Relaxed structures from a DFT study of the Si vacancy on Si-terminated C11b MoSi2(112)

They can include metastable forms and reference structures, such as a clean host or a free molecule. Learned potentials proposed many of the starting structures, and made any amorphous part.

A slab (Mo48Si119), relaxed in r2SCAN with the first 72 atoms held:
167
Lattice="9.0347 -13.584 0 9.0347 13.584 0 0 0 24" pbc="T T F"
Si 7.899 -11.32 6.5
Si 7.899 -6.792 6.5
Si 12.416 -6.792 6.5
Si 3.382 -2.264 6.5
Si 7.899 -2.264 6.5
Si 12.416 -2.264 6.5
Si 3.382 2.264 6.5
Si 7.899 2.264 6.5
Si 12.416 2.264 6.5
Si 7.899 6.792 6.5
Si 12.416 6.792 6.5
Si 7.899 11.32 6.5
Si 6.745 -9.056 7.168
Si 11.262 -9.056 7.168
Si 6.745 -4.528 7.168
Si 11.262 -4.528 7.168
Si 2.228 0 7.168
Si 6.745 0 7.168
Si 11.262 0 7.168
Si 15.78 0 7.168
Si 6.745 4.528 7.168
Si 11.262 4.528 7.168
Si 6.745 9.056 7.168
Si 11.262 9.056 7.168
Mo 10.148 -11.32 7.814
Mo 5.631 -6.792 7.814
Mo 10.148 -6.792 7.814
Mo 5.631 -2.264 7.814
Mo 10.148 -2.264 7.814
Mo 14.665 -2.264 7.814
Mo 5.631 2.264 7.814
Mo 10.148 2.264 7.814
Mo 14.665 2.264 7.814
Mo 5.631 6.792 7.814
Mo 10.148 6.792 7.814
Mo 10.148 11.32 7.814
Si 9.034 -9.056 8.459
Si 4.516 -4.528 8.459
Si 9.034 -4.528 8.459
Si 13.551 -4.528 8.459
Si -0.001 0 8.459
Si 4.516 0 8.459
Si 9.034 0 8.459
Si 13.551 0 8.459
Si 4.516 4.528 8.459
Si 9.034 4.528 8.459
Si 13.551 4.528 8.459
Si 9.034 9.056 8.459
Si 7.88 -11.32 9.128
Si 7.88 -6.792 9.128
Si 12.397 -6.792 9.128
Si 3.362 -2.264 9.128
Si 7.88 -2.264 9.128
Si 12.397 -2.264 9.128
Si 3.362 2.264 9.128
Si 7.88 2.264 9.128
Si 12.397 2.264 9.128
Si 7.88 6.792 9.128
Si 12.397 6.792 9.128
Si 7.88 11.32 9.128
Mo 6.765 -9.056 9.773
Mo 11.283 -9.056 9.773
Mo 6.765 -4.528 9.773
Mo 11.283 -4.528 9.773
Mo 2.248 0 9.773
Mo 6.765 0 9.773
Mo 11.283 0 9.773
Mo 15.8 0 9.773
Mo 6.765 4.528 9.773
Mo 11.283 4.528 9.773
Mo 6.765 9.056 9.773
Mo 11.283 9.056 9.773
Si 10.162 -11.325 10.429
Si 5.635 -6.796 10.419
Si 10.152 -6.787 10.421
Si 5.635 -2.263 10.424
Si 10.151 -2.265 10.423
Si 14.665 -2.267 10.415
Si 5.633 2.256 10.423
Si 10.152 2.257 10.42
Si 14.666 2.26 10.416
Si 5.633 6.787 10.417
Si 10.152 6.786 10.418
Si 10.161 11.325 10.428
Si 9.011 -9.053 11.092
Si 4.494 -4.524 11.092
Si 9.01 -4.526 11.094
Si 13.528 -4.528 11.087
Si 4.479 0.001 11.095
Si 9.005 -0.002 11.092
Si 13.533 0.001 11.092
Si 18.056 0 11.09
Si 4.494 4.525 11.094
Si 9.009 4.524 11.091
Si 13.527 4.525 11.091
Si 9.01 9.056 11.092
Mo 7.888 -11.308 11.724
Mo 7.886 -6.786 11.733
Mo 12.409 -6.79 11.73
Mo 3.38 -2.276 11.737
Mo 7.89 -2.264 11.736
Mo 12.409 -2.265 11.725
Mo 3.382 2.276 11.736
Mo 7.892 2.267 11.735
Mo 12.405 2.264 11.732
Mo 7.889 6.789 11.735
Mo 12.408 6.79 11.735
Mo 7.887 11.314 11.729
Si 6.737 -9.07 12.308
Si 11.254 -9.018 12.303
Si 6.738 -4.542 12.312
Si 11.251 -4.503 12.309
Si 6.726 -0.016 12.31
Si 11.252 -0.023 12.304
Si 15.792 -0.01 12.322
Si 6.735 4.509 12.314
Si 11.255 4.508 12.31
Si 6.735 9.031 12.306
Si 11.257 9.03 12.305
Si 2.245 0.007 12.477
Si 10.163 -11.36 13.183
Si 5.643 -6.767 13.197
Si 10.17 -6.797 13.222
Si 5.636 -2.252 13.181
Si 14.657 -2.242 13.196
Si 5.636 2.29 13.187
Si 10.164 2.276 13.205
Si 14.678 2.278 13.2
Si 5.633 6.808 13.198
Si 10.159 6.813 13.195
Si 10.161 11.372 13.179
Si 10.178 -2.261 13.262
Mo 8.972 -9.034 13.638
Mo 4.462 -4.53 13.643
Mo 8.979 -4.521 13.639
Mo 13.501 -4.53 13.631
Mo 4.514 -0.004 13.632
Mo 8.982 0.007 13.638
Mo 13.503 0 13.63
Mo 17.97 0.011 13.596
Mo 4.462 4.528 13.643
Mo 8.983 4.529 13.639
Mo 13.496 4.527 13.641
Mo 8.975 9.047 13.64
Si 7.922 -11.258 14.305
Si 12.423 -6.842 14.316
Si 7.922 -6.722 14.313
Si 12.396 -2.262 14.311
Si 7.922 -2.187 14.308
Si 7.92 2.337 14.31
Si 12.428 2.316 14.31
Si 7.915 6.857 14.316
Si 12.439 6.867 14.318
Si 7.923 11.396 14.303
Si 3.401 -2.118 14.359
Si 3.399 2.125 14.362
Si 11.17 -9.467 14.688
Si 6.658 -8.747 14.729
Si 11.198 -4.739 14.737
Si 6.655 -4.205 14.736
Si 11.199 0.226 14.731
Si 6.676 0.314 14.739
Si 6.658 4.833 14.741
Si 11.178 4.853 14.732
Si 6.66 9.379 14.722
Si 11.168 9.481 14.692
Si 15.699 0.299 14.754

A slab (Mo48Si119), relaxed in r2SCAN with the first 72 atoms held:
167
Lattice="9.0347 -13.584 0 9.0347 13.584 0 0 0 24" pbc="T T F"
Si 7.899 -11.32 6.5
Si 7.899 -6.792 6.5
Si 12.416 -6.792 6.5
Si 3.382 -2.264 6.5
Si 7.899 -2.264 6.5
Si 12.416 -2.264 6.5
Si 3.382 2.264 6.5
Si 7.899 2.264 6.5
Si 12.416 2.264 6.5
Si 7.899 6.792 6.5
Si 12.416 6.792 6.5
Si 7.899 11.32 6.5
Si 6.745 -9.056 7.168
Si 11.262 -9.056 7.168
Si 6.745 -4.528 7.168
Si 11.262 -4.528 7.168
Si 2.228 0 7.168
Si 6.745 0 7.168
Si 11.262 0 7.168
Si 15.78 0 7.168
Si 6.745 4.528 7.168
Si 11.262 4.528 7.168
Si 6.745 9.056 7.168
Si 11.262 9.056 7.168
Mo 10.148 -11.32 7.814
Mo 5.631 -6.792 7.814
Mo 10.148 -6.792 7.814
Mo 5.631 -2.264 7.814
Mo 10.148 -2.264 7.814
Mo 14.665 -2.264 7.814
Mo 5.631 2.264 7.814
Mo 10.148 2.264 7.814
Mo 14.665 2.264 7.814
Mo 5.631 6.792 7.814
Mo 10.148 6.792 7.814
Mo 10.148 11.32 7.814
Si 9.034 -9.056 8.459
Si 4.516 -4.528 8.459
Si 9.034 -4.528 8.459
Si 13.551 -4.528 8.459
Si -0.001 0 8.459
Si 4.516 0 8.459
Si 9.034 0 8.459
Si 13.551 0 8.459
Si 4.516 4.528 8.459
Si 9.034 4.528 8.459
Si 13.551 4.528 8.459
Si 9.034 9.056 8.459
Si 7.88 -11.32 9.128
Si 7.88 -6.792 9.128
Si 12.397 -6.792 9.128
Si 3.362 -2.264 9.128
Si 7.88 -2.264 9.128
Si 12.397 -2.264 9.128
Si 3.362 2.264 9.128
Si 7.88 2.264 9.128
Si 12.397 2.264 9.128
Si 7.88 6.792 9.128
Si 12.397 6.792 9.128
Si 7.88 11.32 9.128
Mo 6.765 -9.056 9.773
Mo 11.283 -9.056 9.773
Mo 6.765 -4.528 9.773
Mo 11.283 -4.528 9.773
Mo 2.248 0 9.773
Mo 6.765 0 9.773
Mo 11.283 0 9.773
Mo 15.8 0 9.773
Mo 6.765 4.528 9.773
Mo 11.283 4.528 9.773
Mo 6.765 9.056 9.773
Mo 11.283 9.056 9.773
Si 10.163 -11.319 10.384
Si 5.638 -6.799 10.421
Si 10.158 -6.781 10.427
Si 5.639 -2.267 10.424
Si 10.153 -2.263 10.424
Si 14.671 -2.264 10.419
Si 5.628 2.263 10.444
Si 10.147 2.26 10.423
Si 14.65 2.261 10.399
Si 5.637 6.788 10.423
Si 10.153 6.786 10.42
Si 10.157 11.308 10.425
Si 9.01 -9.043 11.086
Si 4.499 -4.539 11.089
Si 9.013 -4.526 11.097
Si 13.534 -4.518 11.088
Si 4.493 0.008 11.097
Si 9.005 0 11.097
Si 13.532 0.001 11.093
Si 18.042 -0.012 11.084
Si 4.493 4.524 11.098
Si 9.005 4.526 11.093
Si 13.532 4.526 11.096
Si 9.012 9.055 11.095
Mo 7.869 -11.318 11.696
Mo 7.892 -6.787 11.725
Mo 12.417 -6.77 11.724
Mo 3.382 -2.285 11.728
Mo 7.892 -2.263 11.737
Mo 12.411 -2.26 11.725
Mo 7.879 2.266 11.743
Mo 12.402 2.263 11.732
Mo 7.895 6.795 11.736
Mo 12.408 6.789 11.732
Mo 7.893 11.318 11.73
Mo 3.348 2.263 11.818
Si 6.757 -9.07 12.323
Si 11.267 -8.944 12.334
Si 6.745 -4.551 12.309
Si 11.255 -4.5 12.307
Si 2.234 -0.102 12.326
Si 6.736 -0.002 12.313
Si 11.252 -0.013 12.304
Si 15.79 0 12.319
Si 6.735 4.506 12.324
Si 11.255 4.512 12.306
Si 6.742 9.042 12.306
Si 11.259 9.037 12.308
Si 10.005 -11.316 12.947
Si 5.651 -6.788 13.201
Si 5.655 -2.261 13.189
Si 14.671 -2.244 13.202
Si 10.171 2.273 13.217
Si 14.671 2.271 13.214
Si 5.653 6.824 13.203
Si 10.163 6.806 13.201
Si 10.186 -6.817 13.278
Si 10.179 -2.262 13.253
Si 5.577 2.283 13.285
Si 10.174 11.357 13.261
Mo 8.992 -9.078 13.616
Mo 4.472 -4.541 13.637
Mo 8.981 -4.519 13.641
Mo 13.511 -4.511 13.632
Mo 4.504 -0.067 13.623
Mo 8.98 0.007 13.649
Mo 13.51 0 13.632
Mo 18.025 0.03 13.614
Mo 8.989 4.531 13.643
Mo 13.507 4.526 13.637
Mo 4.504 4.596 13.623
Mo 8.985 9.053 13.643
Si 7.868 -11.273 14.298
Si 7.937 -6.755 14.311
Si 12.452 -6.842 14.344
Si 12.396 -2.266 14.31
Si 3.425 -2.194 14.345
Si 7.93 -2.206 14.314
Si 7.908 2.328 14.29
Si 12.419 2.299 14.315
Si 7.921 6.85 14.316
Si 12.437 6.848 14.31
Si 7.924 11.394 14.311
Si 2.368 0.994 14.477
Si 2.394 3.506 14.469
Si 11.203 -4.789 14.722
Si 6.668 -4.234 14.731
Si 11.215 0.116 14.738
Si 6.653 0.213 14.735
Si 6.662 4.8 14.75
Si 11.199 4.793 14.733
Si 6.679 9.297 14.732
Si 11.191 9.386 14.721
Si 6.702 -8.815 14.753
Si 15.74 0.152 14.754

A slab (Mo48Si119), relaxed in r2SCAN with the first 72 atoms held:
167
Lattice="9.0347 -13.584 0 9.0347 13.584 0 0 0 24" pbc="T T F"
Si 7.899 -11.32 6.5
Si 7.899 -6.792 6.5
Si 12.416 -6.792 6.5
Si 3.382 -2.264 6.5
Si 7.899 -2.264 6.5
Si 12.416 -2.264 6.5
Si 3.382 2.264 6.5
Si 7.899 2.264 6.5
Si 12.416 2.264 6.5
Si 7.899 6.792 6.5
Si 12.416 6.792 6.5
Si 7.899 11.32 6.5
Si 6.745 -9.056 7.168
Si 11.262 -9.056 7.168
Si 6.745 -4.528 7.168
Si 11.262 -4.528 7.168
Si 2.228 0 7.168
Si 6.745 0 7.168
Si 11.262 0 7.168
Si 15.78 0 7.168
Si 6.745 4.528 7.168
Si 11.262 4.528 7.168
Si 6.745 9.056 7.168
Si 11.262 9.056 7.168
Mo 10.148 -11.32 7.814
Mo 5.631 -6.792 7.814
Mo 10.148 -6.792 7.814
Mo 5.631 -2.264 7.814
Mo 10.148 -2.264 7.814
Mo 14.665 -2.264 7.814
Mo 5.631 2.264 7.814
Mo 10.148 2.264 7.814
Mo 14.665 2.264 7.814
Mo 5.631 6.792 7.814
Mo 10.148 6.792 7.814
Mo 10.148 11.32 7.814
Si 9.034 -9.056 8.459
Si 4.516 -4.528 8.459
Si 9.034 -4.528 8.459
Si 13.551 -4.528 8.459
Si -0.001 0 8.459
Si 4.516 0 8.459
Si 9.034 0 8.459
Si 13.551 0 8.459
Si 4.516 4.528 8.459
Si 9.034 4.528 8.459
Si 13.551 4.528 8.459
Si 9.034 9.056 8.459
Si 7.88 -11.32 9.128
Si 7.88 -6.792 9.128
Si 12.397 -6.792 9.128
Si 3.362 -2.264 9.128
Si 7.88 -2.264 9.128
Si 12.397 -2.264 9.128
Si 3.362 2.264 9.128
Si 7.88 2.264 9.128
Si 12.397 2.264 9.128
Si 7.88 6.792 9.128
Si 12.397 6.792 9.128
Si 7.88 11.32 9.128
Mo 6.765 -9.056 9.773
Mo 11.283 -9.056 9.773
Mo 6.765 -4.528 9.773
Mo 11.283 -4.528 9.773
Mo 2.248 0 9.773
Mo 6.765 0 9.773
Mo 11.283 0 9.773
Mo 15.8 0 9.773
Mo 6.765 4.528 9.773
Mo 11.283 4.528 9.773
Mo 6.765 9.056 9.773
Mo 11.283 9.056 9.773
Si 10.145 -11.321 10.444
Si 5.641 -6.781 10.427
Si 10.154 -6.796 10.423
Si 5.636 -2.263 10.424
Si 10.154 -2.264 10.419
Si 14.675 -2.276 10.425
Si 5.63 2.26 10.423
Si 10.133 2.261 10.399
Si 14.68 2.265 10.384
Si 5.636 6.786 10.421
Si 10.155 6.785 10.421
Si 10.156 11.317 10.423
Si 9.01 -9.06 11.098
Si 4.495 -4.526 11.097
Si 9.016 -4.518 11.089
Si 13.529 -4.529 11.095
Si 4.487 0 11.097
Si 9.015 0.001 11.093
Si 13.525 -0.012 11.084
Si 18.045 0.008 11.097
Si 4.487 4.526 11.094
Si 9.015 4.526 11.096
Si 13.527 4.541 11.086
Si 9.016 9.045 11.089
Mo 7.899 -6.77 11.724
Mo 12.412 -6.789 11.736
Mo 3.374 -2.263 11.737
Mo 7.894 -2.26 11.725
Mo 12.41 -2.266 11.73
Mo 3.362 2.266 11.743
Mo 7.885 2.263 11.731
Mo 12.386 2.266 11.695
Mo 7.891 6.789 11.732
Mo 12.409 6.797 11.725
Mo 7.899 11.299 11.728
Mo 7.865 -11.321 11.818
Si 11.252 -9.077 12.323
Si 6.749 -8.944 12.334
Si 6.737 -4.5 12.307
Si 11.26 -4.541 12.307
Si 15.786 -0.102 12.327
Si 2.218 -0.002 12.313
Si 6.735 -0.011 12.304
Si 11.272 0 12.319
Si 6.738 4.512 12.306
Si 11.274 4.513 12.323
Si 6.741 9.037 12.308
Si 11.262 9.034 12.309
Si 14.522 2.268 12.947
Si 10.17 -6.761 13.203
Si 10.155 -2.244 13.202
Si 5.654 2.272 13.219
Si 10.153 2.27 13.215
Si 5.646 6.806 13.202
Si 10.168 6.795 13.201
Si 10.173 11.323 13.189
Si 10.095 -11.302 13.285
Si 5.668 -6.818 13.278
Si 5.661 -2.262 13.251
Si 14.691 -2.227 13.261
Mo 9.021 -8.988 13.623
Mo 4.464 -4.518 13.641
Mo 8.994 -4.511 13.633
Mo 13.502 -4.531 13.643
Mo 4.463 0.007 13.649
Mo 8.993 -0.001 13.631
Mo 13.508 0.03 13.613
Mo 4.471 4.531 13.643
Mo 8.989 4.526 13.636
Mo 13.51 4.506 13.616
Mo 8.989 9.042 13.637
Mo 9.021 13.517 13.623
Si 7.935 -6.842 14.344
Si 12.438 -6.735 14.316
Si 7.879 -2.267 14.31
Si 3.412 -2.207 14.314
Si 12.441 -2.191 14.31
Si 3.39 2.328 14.29
Si 7.9 2.296 14.315
Si 12.385 2.31 14.298
Si 7.918 6.846 14.31
Si 12.454 6.829 14.311
Si 7.942 11.389 14.345
Si 6.911 -10.078 14.469
Si 15.92 0.995 14.476
Si 11.18 -8.787 14.75
Si 6.685 -4.791 14.722
Si 11.197 -4.291 14.733
Si 6.699 0.1 14.739
Si 2.136 0.211 14.735
Si 6.682 4.788 14.733
Si 11.185 9.347 14.731
Si 6.674 9.385 14.721
Si 11.223 0.148 14.754
Si 11.22 4.767 14.753

A slab (Mo48Si119), relaxed in r2SCAN with the first 72 atoms held:
167
Lattice="9.0347 -13.584 0 9.0347 13.584 0 0 0 24" pbc="T T F"
Si 7.899 -11.32 6.5
Si 7.899 -6.792 6.5
Si 12.416 -6.792 6.5
Si 3.382 -2.264 6.5
Si 7.899 -2.264 6.5
Si 12.416 -2.264 6.5
Si 3.382 2.264 6.5
Si 7.899 2.264 6.5
Si 12.416 2.264 6.5
Si 7.899 6.792 6.5
Si 12.416 6.792 6.5
Si 7.899 11.32 6.5
Si 6.745 -9.056 7.168
Si 11.262 -9.056 7.168
Si 6.745 -4.528 7.168
Si 11.262 -4.528 7.168
Si 2.228 0 7.168
Si 6.745 0 7.168
Si 11.262 0 7.168
Si 15.78 0 7.168
Si 6.745 4.528 7.168
Si 11.262 4.528 7.168
Si 6.745 9.056 7.168
Si 11.262 9.056 7.168
Mo 10.148 -11.32 7.814
Mo 5.631 -6.792 7.814
Mo 10.148 -6.792 7.814
Mo 5.631 -2.264 7.814
Mo 10.148 -2.264 7.814
Mo 14.665 -2.264 7.814
Mo 5.631 2.264 7.814
Mo 10.148 2.264 7.814
Mo 14.665 2.264 7.814
Mo 5.631 6.792 7.814
Mo 10.148 6.792 7.814
Mo 10.148 11.32 7.814
Si 9.034 -9.056 8.459
Si 4.516 -4.528 8.459
Si 9.034 -4.528 8.459
Si 13.551 -4.528 8.459
Si -0.001 0 8.459
Si 4.516 0 8.459
Si 9.034 0 8.459
Si 13.551 0 8.459
Si 4.516 4.528 8.459
Si 9.034 4.528 8.459
Si 13.551 4.528 8.459
Si 9.034 9.056 8.459
Si 7.88 -11.32 9.128
Si 7.88 -6.792 9.128
Si 12.397 -6.792 9.128
Si 3.362 -2.264 9.128
Si 7.88 -2.264 9.128
Si 12.397 -2.264 9.128
Si 3.362 2.264 9.128
Si 7.88 2.264 9.128
Si 12.397 2.264 9.128
Si 7.88 6.792 9.128
Si 12.397 6.792 9.128
Si 7.88 11.32 9.128
Mo 6.765 -9.056 9.773
Mo 11.283 -9.056 9.773
Mo 6.765 -4.528 9.773
Mo 11.283 -4.528 9.773
Mo 2.248 0 9.773
Mo 6.765 0 9.773
Mo 11.283 0 9.773
Mo 15.8 0 9.773
Mo 6.765 4.528 9.773
Mo 11.283 4.528 9.773
Mo 6.765 9.056 9.773
Mo 11.283 9.056 9.773
Si 10.144 -11.32 10.37
Si 5.636 -6.798 10.425
Si 10.156 -6.779 10.426
Si 5.646 -2.26 10.436
Si 10.152 -2.254 10.428
Si 14.67 -2.257 10.423
Si 5.627 2.258 10.372
Si 10.156 2.26 10.427
Si 14.646 2.263 10.4
Si 5.638 6.797 10.426
Si 10.152 6.787 10.427
Si 10.157 11.309 10.424
Si 9.007 -9.042 11.081
Si 4.498 -4.537 11.094
Si 9.013 -4.522 11.099
Si 13.53 -4.517 11.092
Si 4.509 0.009 11.104
Si 8.999 -0.002 11.099
Si 13.526 0.001 11.094
Si 18.046 -0.013 11.084
Si 4.494 4.53 11.101
Si 9.007 4.523 11.099
Si 13.532 4.527 11.094
Si 9.011 9.053 11.097
Mo 7.862 -11.319 11.688
Mo 7.893 -6.787 11.726
Mo 12.415 -6.78 11.735
Mo 3.384 -2.282 11.731
Mo 7.898 -2.272 11.739
Mo 12.41 -2.263 11.732
Mo 7.882 2.274 11.716
Mo 12.407 2.267 11.729
Mo 7.886 6.787 11.739
Mo 12.404 6.784 11.729
Mo 7.893 11.315 11.727
Mo 3.336 2.28 11.776
Si 6.747 -9.073 12.315
Si 11.263 -8.957 12.329
Si 6.74 -4.561 12.305
Si 11.253 -4.503 12.313
Si 2.256 -0.098 12.338
Si 11.243 0.022 12.313
Si 15.783 0.015 12.313
Si 6.746 4.53 12.315
Si 11.253 4.514 12.306
Si 11.254 9.025 12.306
Si 6.742 9.077 12.31
Si 6.775 -0.01 12.482
Si 9.988 -11.312 12.922
Si 5.607 2.256 12.927
Si 5.643 -6.787 13.224
Si 10.165 -2.275 13.215
Si 14.683 -2.263 13.211
Si 5.647 -2.204 13.201
Si 10.164 2.271 13.244
Si 14.676 2.267 13.25
Si 5.642 6.781 13.2
Si 10.171 -6.823 13.266
Si 10.174 6.79 13.25
Si 10.17 11.362 13.264
Mo 8.993 -9.08 13.605
Mo 4.464 -4.543 13.634
Mo 8.984 -4.52 13.643
Mo 13.506 -4.523 13.638
Mo 4.471 0.029 13.626
Mo 9.04 0.017 13.635
Mo 13.509 -0.001 13.631
Mo 18.03 0.032 13.607
Mo 13.506 4.529 13.627
Mo 8.986 9.052 13.64
Mo 4.524 4.538 13.664
Mo 8.975 4.513 13.662
Si 7.859 -11.31 14.295
Si 7.931 -6.752 14.317
Si 12.433 -2.308 14.306
Si 3.44 -2.153 14.343
Si 7.823 2.126 14.331
Si 12.419 2.249 14.303
Si 7.922 6.757 14.307
Si 12.416 6.819 14.313
Si 7.921 11.307 14.31
Si 12.452 -6.883 14.351
Si 7.939 -2.116 14.365
Si 11.364 -10.052 14.477
Si 2.321 1.018 14.472
Si 6.713 -8.848 14.739
Si 11.194 -4.829 14.726
Si 6.66 -4.114 14.679
Si 11.216 -0.195 14.75
Si 15.753 -0.13 14.742
Si 11.217 4.589 14.738
Si 6.672 8.816 14.734
Si 11.206 9.385 14.708
Si 6.727 4.337 14.761
Si 5.395 2.239 15.237

A slab (Mo48Si119), relaxed in r2SCAN with the first 72 atoms held:
167
Lattice="9.0347 -13.584 0 9.0347 13.584 0 0 0 24" pbc="T T F"
Si 7.899 -11.32 6.5
Si 7.899 -6.792 6.5
Si 12.416 -6.792 6.5
Si 3.382 -2.264 6.5
Si 7.899 -2.264 6.5
Si 12.416 -2.264 6.5
Si 3.382 2.264 6.5
Si 7.899 2.264 6.5
Si 12.416 2.264 6.5
Si 7.899 6.792 6.5
Si 12.416 6.792 6.5
Si 7.899 11.32 6.5
Si 6.745 -9.056 7.168
Si 11.262 -9.056 7.168
Si 6.745 -4.528 7.168
Si 11.262 -4.528 7.168
Si 2.228 0 7.168
Si 6.745 0 7.168
Si 11.262 0 7.168
Si 15.78 0 7.168
Si 6.745 4.528 7.168
Si 11.262 4.528 7.168
Si 6.745 9.056 7.168
Si 11.262 9.056 7.168
Mo 10.148 -11.32 7.814
Mo 5.631 -6.792 7.814
Mo 10.148 -6.792 7.814
Mo 5.631 -2.264 7.814
Mo 10.148 -2.264 7.814
Mo 14.665 -2.264 7.814
Mo 5.631 2.264 7.814
Mo 10.148 2.264 7.814
Mo 14.665 2.264 7.814
Mo 5.631 6.792 7.814
Mo 10.148 6.792 7.814
Mo 10.148 11.32 7.814
Si 9.034 -9.056 8.459
Si 4.516 -4.528 8.459
Si 9.034 -4.528 8.459
Si 13.551 -4.528 8.459
Si -0.001 0 8.459
Si 4.516 0 8.459
Si 9.034 0 8.459
Si 13.551 0 8.459
Si 4.516 4.528 8.459
Si 9.034 4.528 8.459
Si 13.551 4.528 8.459
Si 9.034 9.056 8.459
Si 7.88 -11.32 9.128
Si 7.88 -6.792 9.128
Si 12.397 -6.792 9.128
Si 3.362 -2.264 9.128
Si 7.88 -2.264 9.128
Si 12.397 -2.264 9.128
Si 3.362 2.264 9.128
Si 7.88 2.264 9.128
Si 12.397 2.264 9.128
Si 7.88 6.792 9.128
Si 12.397 6.792 9.128
Si 7.88 11.32 9.128
Mo 6.765 -9.056 9.773
Mo 11.283 -9.056 9.773
Mo 6.765 -4.528 9.773
Mo 11.283 -4.528 9.773
Mo 2.248 0 9.773
Mo 6.765 0 9.773
Mo 11.283 0 9.773
Mo 15.8 0 9.773
Mo 6.765 4.528 9.773
Mo 11.283 4.528 9.773
Mo 6.765 9.056 9.773
Mo 11.283 9.056 9.773
Si 10.149 -11.322 10.418
Si 5.633 -6.791 10.424
Si 10.146 -6.796 10.413
Si 5.639 -2.275 10.416
Si 10.145 -2.27 10.411
Si 14.668 -2.269 10.412
Si 5.631 2.256 10.421
Si 10.153 2.261 10.422
Si 14.668 2.269 10.424
Si 5.643 6.795 10.424
Si 10.159 6.803 10.433
Si 10.152 11.308 10.377
Si 9.009 -9.054 11.09
Si 4.48 -4.53 11.092
Si 9.007 -4.53 11.092
Si 13.545 -4.53 11.09
Si 4.494 -0.009 11.09
Si 9.01 -0.002 11.089
Si 13.529 0.007 11.087
Si 18.047 0.007 11.085
Si 4.491 4.525 11.093
Si 9.011 4.535 11.092
Si 13.528 4.534 11.096
Si 9.007 9.059 11.109
Mo 7.889 -11.316 11.725
Mo 7.892 -6.794 11.735
Mo 12.405 -6.798 11.729
Mo 3.378 -2.254 11.712
Mo 7.891 -2.262 11.733
Mo 12.403 -2.253 11.721
Mo 3.361 2.257 11.743
Mo 7.886 2.259 11.733
Mo 12.403 2.269 11.733
Mo 7.894 6.778 11.737
Mo 12.416 6.783 11.734
Mo 7.898 11.352 11.734
Si 6.731 -9.08 12.313
Si 11.251 -9.08 12.308
Si 6.724 -4.547 12.314
Si 11.274 -4.54 12.317
Si 2.226 -0.016 12.303
Si 6.739 -0.017 12.311
Si 11.252 -0.014 12.306
Si 15.77 0.05 12.313
Si 6.738 4.492 12.301
Si 11.255 4.51 12.306
Si 11.279 9.049 12.475
Si 6.786 9.068 12.509
Si 10.163 11.311 12.964
Si 14.64 -2.28 13.121
Si 10.137 -11.315 13.222
Si 5.633 -6.777 13.206
Si 10.15 -6.775 13.179
Si 5.648 -2.236 13.181
Si 10.164 -2.246 13.19
Si 5.637 2.275 13.215
Si 10.157 2.293 13.194
Si 5.637 6.843 13.157
Si 10.151 6.837 13.178
Si 14.694 2.275 13.268
Mo 8.982 -9.062 13.635
Mo 4.514 -4.513 13.629
Mo 8.985 -4.53 13.638
Mo 13.457 -4.513 13.593
Mo 4.466 -0.013 13.638
Mo 8.981 0.002 13.637
Mo 13.485 0.019 13.625
Mo 18.034 -0.023 13.643
Mo 4.461 4.523 13.639
Mo 8.976 4.52 13.637
Mo 13.493 4.537 13.641
Mo 8.994 9.092 13.623
Si 7.884 -11.338 14.317
Si 7.918 -6.73 14.306
Si 12.444 -6.716 14.304
Si 3.372 -2.327 14.311
Si 7.928 -2.193 14.308
Si 12.448 -2.196 14.308
Si 3.386 2.319 14.318
Si 7.921 2.334 14.32
Si 12.445 2.345 14.316
Si 12.407 6.97 14.347
Si 7.869 11.232 14.34
Si 7.95 6.942 14.352
Si 6.667 -8.787 14.734
Si 11.178 -8.745 14.724
Si 6.669 -4.21 14.745
Si 11.187 -4.213 14.746
Si 15.678 -0.317 14.716
Si 2.202 0.181 14.739
Si 6.659 0.301 14.739
Si 11.176 0.339 14.722
Si 11.17 4.944 14.694
Si 6.66 4.957 14.678
Si 10.126 11.518 15.358
